First-principles data

NaIF6 (R-3, No. 148); HSE (remark: doubtful: it relaxed to a cell whose proportions differ from the given one's by over 8%); E_form: -1.88 eV per atom
stannous telluride (Cmc21, No. 36); MACE-MPA-0 (machine-learned potential) (remark: doubtful: it includes the strain energy of another functional's geometry); E_form: -0.27 eV per atom; vs lab value: SnTe (Fm-3m): formation enthalpy = -59.4 kJ/mol
La5LuBi2O6 (Cm, No. 8); MACE-MPA-0 (machine-learned potential); E_form: -2.88 eV per atom
SrCuGe2Si (I4mm, No. 107); HSE (remark: doubtful: it includes the strain energy of another functional's geometry); E_form: -0.29 eV per atom
Ga3P2As (P-4m2); AM05 (remark: doubtful: it includes the strain energy of another functional's geometry); E_form: -0.38 eV per atom
Cs2RbNi3H9 (R-3m, No. 166); r²SCAN; E_form: -0.11 eV per atom
VWAl (I4mm, No. 107); RPA@r2SCAN; E_form: -0.11 eV per atom
NaMgSb (P4/nmm, No. 129); LAK; E_form: -0.54 eV per atom
SrPb2O2I2 (C2/m, No. 12); r2SCAN+rVV10; E_form: -1.71 eV per atom
MoTi5C4Si2 (P3m1, No. 156); HSE (remark: doubtful: it includes the strain energy of another functional's geometry); E_form: -0.87 eV per atom
Sr2Ca2MgCdAs2Sb2 (Cm); LAK; E_form: -1.01 eV per atom
TiPt2S2Se4 (P3m1, No. 156); vdW-DF-cx; E_form: -0.74 eV per atom
HfTa4NbC6 (P3m1, No. 156); optB86b-vdW; E_form: -0.76 eV per atom
Mo2GeSi3 (Amm2); rev-vdW-DF2; E_form: -0.29 eV per atom
FeRuRh10 (C2/m, No. 12); vdW-DF2 (remark: not the ground state); E_form: -0.01 eV per atom
Ti2Sn3C5 (P3m1, No. 156); GGA-PBEsol; E_form: 0.38 eV per atom